- scandium carbodiimide (Sc₂(CN₂)₃) (R3̄c, no. 167), point defect Nᵢ: HSE06 hybrid DFT transition level ε(+1/-1) measured from the VBM 2.59 eV, transition level ε(+1/-1) measured down from the CBM 2.08 eV, transition level ε(-1/-3) measured from the VBM 3.20 eV, transition level ε(-1/-3) measured down from the CBM 1.47 eV
- Zn2TeS (Cm), F on Te's site, site 2a at 0.43 0 0.79: HSE06 hybrid DFT transition level ε(+1/-1) measured from the VBM 1.52 eV, transition level ε(+1/-1) measured down from the CBM 0.58 eV
- FeSi-type RuSi (P213), Ru migration by the vacancy mechanism, path: the easiest: r²SCAN on a learned potential's paths migration energy ΔE_m 3.14 eV
- alpha-selenium dioxide(100) slab, top layer O, then SeO₂, from the bulk band edges: r²SCAN+rVV10 E_vac − E_CBM 4.5 eV
- Ba₂LaSbO₆ (R3̄, no. 148), point defect V_Sb: HSE06 hybrid DFT transition level ε(+3/+2) measured from the VBM 1.31 eV, transition level ε(+3/+2) measured down from the CBM 4.54 eV, transition level ε(+2/+1) measured from the VBM 1.47 eV, transition level ε(+2/+1) measured down from the CBM 4.39 eV, transition level ε(+1/-1) measured from the VBM 2.06 eV, transition level ε(+1/-1) measured down from the CBM 3.79 eV
- CaNi₂Al₈(110) slab (Pbam, no. 55), top layer 2 Al (out of 3 Al), then Al: r2SCAN meta-GGA WF 4.0 eV
- CaAl₄S₇ (Pmn2₁, no. 31), point defect V_Ca: r²SCAN with HSE06 band edges (remark: further charges may be stable) 300 K emission peak width (FWHM) for capture of a CBM electron by the -1 charge state 0.38 eV
- BaLa₂CoS₅(001) slab (I4/mcm, no. 140), top layer half a layer of S, then BaCo, from the bulk band edges: r2SCAN meta-GGA E_vac − E_CBM 4.8 eV
- lithium peroxide (Li₂O₂) (P6̄2m, no. 189), point defect N_O, Wyckoff position 2e at (0, 0, 0.31): HSE06 hybrid DFT transition level ε(+1/0) measured from the VBM 0.97 eV, transition level ε(+1/0) measured down from the CBM 3.26 eV
- ordered Mg₀.₅Cd₀.₅Te (Cm, no. 8), point defect Hᵢ, under the most favorable growth conditions for the defect: r²SCAN+rVV10 with HSE06 band edges defect formation energy with E_F halfway between the VBM and CBM 2.10 eV
- BaHgSn(112̄4) slab (P6₃/mmc, no. 194), top layer BaHgSn, then BaHgSn: r2SCAN meta-GGA tensile surface stress τ averaged over in-plane directions 0.4 N/m
- Na₅WO₄N(110) slab (Cmc2₁, no. 36), top layer NaO, then NaO and NaWO, from the bulk band edges: HSE06 hybrid DFT ionization energy 5.3 eV
- Ti₃VTe₈(0001) slab (R3̄m, no. 166), top layer 4 Te, then Ti₃V: r²SCAN+rVV10 cleavage energy per unit area 21.0 meV/Å², tensile surface stress τ averaged over in-plane directions 0.0 N/m
- Zn2SnGeN4 (I-4), neutral N vacancy, N-rich: r2SCAN meta-GGA defect formation enthalpy ΔH_f 1.7 eV
- monoclinic hafnia, (C_O + Si_Hf) complex: PBE0 (remark: C_O–Si_Hf(+6) has rearranged away from the named sites; C_O–Si_Hf(+6) may not be converged; the host may rearrange around C_O(+6); C_O(+6) may not be converged) complex binding energy (positive if bound) for (C_O-Si_Hf)⁺⁶ from C_O⁺⁶ + Si_Hf⁰ 2.62 eV
- manganese(III) sulfide (Mn₂S₃) (R3̄, no. 148), (112̄6) slab, top layer 3 S, then 4 Mn: r2SCAN meta-GGA surface energy γ 0.4 J m⁻²
- CaAl₂As₂O₇(101̄4) slab (R32, no. 155), top layer O, then Al, O and O, from the bulk band edges: HSE06 hybrid DFT E_vac − E_CBM 1.3 eV
- TeSe₂(101̄10) slab (R3̄m, no. 166), top layer Se, then Te: r²SCAN+rVV10 tensile surface stress τ averaged over in-plane directions 0.2 N/m
- BaYCuSe₃(010) slab (Cmcm, no. 63), top layer half a layer of Ba, then half a layer of Ba and 2 Se: r²SCAN+rVV10 Δz of surface Ba (positive away from the slab center) -0.47 Å
- sulvanite Cu3NbTe4 (P-43m), interstitial Cu, in the growth that favours it most: r²SCAN+rVV10 with HSE06 band edges formation energy E_f of the defect with charge +1 for a Fermi level at the top of the valence band -0.06 eV, formation energy E_f of the defect with charge 0 for a Fermi level at the top of the valence band 1.18 eV
- HgCd₂Te₂Se (Cmc2₁, no. 36), point defect Te_Se, under the most favorable growth conditions for the defect: r²SCAN+rVV10 with HSE06 band edges formation energy E_f of the defect with charge 0 for a Fermi level at the top of the valence band -0.09 eV
- ZnInPS (R3m, no. 160), substitutional vanadium impurity at the zinc site, under the most favorable growth conditions for the defect: r²SCAN with HSE06 band edges defect formation energy with E_F halfway between the VBM and CBM 1.10 eV
- Rb₄P₂S₆·6H₂O(100) slab (P2₁/c, no. 14), top layer half a layer of H, then H, O, H, O, H, half a layer of H and Rb: r2SCAN meta-GGA tensile surface stress τ averaged over in-plane directions 0.2 N/m
- tetragonal lanthanum vanadate (I4₁/amd, no. 141), point defect v_O: r²SCAN with HSE06 band edges (remark: further charges may be stable) no. of unpaired electrons for defect charge +2 0.00, no. of unpaired electrons for defect charge +1 1, no. of unpaired electrons for defect charge 0 0.00
- VBi (Pmma, no. 51): r²SCAN+rVV10 DOS(E_F) (with SOC) 0.52 per eV per atom
- yttrium palladium borocarbide (YPd₂B₂C) (I4/mmm, no. 139), (001) slab, top layer half a layer of Pd, then B: r2SCAN meta-GGA tensile surface stress τ averaged over in-plane directions 3.3 N/m
- La₃NiIr₂Zn₃(0001) slab (P6̄2m, no. 189), top layer Ir₂Zn₃, then La₃Ni and, on the other side, top layer La₃Ni, then Ir₂Zn₃: r2SCAN meta-GGA mean surface energy γ 1.36 J m⁻², directionally averaged mean tensile surface stress f 1.2 N/m
- A-lanthana, (N_O + Sr_La) complex: r2SCAN meta-GGA (remark: N_O–Sr_La(+6) may not be converged) metastable transition level ε(+6/+5) measured from the VBM -0.02 eV
- KEuPdO3 (C2/m), (201) surface, ending in O over Eu: r2SCAN meta-GGA WF 3.9 eV
- AuAsO4 (C2/c), Cl on O's site, site 8f at 0.02 0.23 0.07: r²SCAN with HSE06 band edges (remark: further charges may be stable) no. of unpaired electrons for defect charge +1 0.00, no. of unpaired electrons for defect charge 0 1, no. of unpaired electrons for defect charge -1 0.00
- Na5MnO4 (Pmn21), (110) surface, ending in Na over Na and O: r²SCAN+U sphere-integrated magnetic moment of the topmost manganese atoms 3.16 Bohr magnetons
- Ca₀.₅Bi₁.₅Ru₂O₇ (Fd3̄m, no. 227), disordered solid solution: r2SCAN meta-GGA site-averaged size of the atomic-sphere spin moment on ruthenium 1.08 Bohr magnetons